4H-SiC, defect pair of a missing C atom and a substitutional vanadium impurity at the Si site, 4H polytype, charge 0, spin 1/2, on the hexagonal site of C and the hexagonal site of Si, about Cs symmetry, nucleus: C with 4 Si at 1.87 to 1.89 Å, 3.46 Å from the atom with the most spin, mean of 2 alike by HSE → ¹³C Fermi contact term a -14.3 MHz, b(¹³C) (where A∥ = a + 2b) -1.86 MHz, atomic spin population (Voronoi partitioning) -0.024 electrons, site-projected net spin of s character (PAW sphere) -0.002 electrons, site-projected net spin of p character (PAW sphere) -0.011 electrons
diamond (C), Mo on a lattice site (Mo_C), charge -1, spin 1/2, about D2d symmetry, nucleus: C with 4 C at 1.50 to 1.56 Å, 2.59 Å from the atom with the most spin, mean of 8 alike by HSE → ¹³C Fermi contact term a 9.71 MHz, b(¹³C) (where A∥ = a + 2b) 1.28 MHz, atomic spin population (Voronoi partitioning) 0.008 electrons, site-projected net spin of s character (PAW sphere) 0.001 electrons, site-projected net spin of p character (PAW sphere) 0.003 electrons